formula & symmetry & method & result \\
\hline
NaSr$_2$SbO & P4/mmm, #123 & r2SCAN & density-of-states mass of the electrons 0.23 mₑ; electron mass in the lightest direction 0.13 mₑ; electron mass in the heaviest direction 0.34 mₑ; electrons' distance to the next band at their edge 1.46 eV; density-of-states mass of the holes 0.33 mₑ; hole mass in the lightest direction 0.09 mₑ \\
Tm4RhHg3 & P4/mmm & PBEsol, quasi-harmonic to first order & mean linear thermal expansion at 300 K by PBEsol 15.8 10⁻⁶/K; mean linear thermal expansion from 300 to 1000 K by PBEsol 16.0 10⁻⁶/K; mean Grüneisen parameter at 300 K by PBEsol 2.28; thermal pressure coefficient at 300 K by PBEsol 4.27 MPa/K \\
CsCaTaO4 & P21/m & r2SCAN & electronic permittivity 3.85; lowest optical vibration at Γ 42 cm⁻¹; highest vibration at Γ, with the longitudinal shift 783 cm⁻¹ \\
elpasolite Rb$_2$NaInF$_6$ & - & r²SCAN+rVV10 & net magnetic moment 0.00 μB/atom \\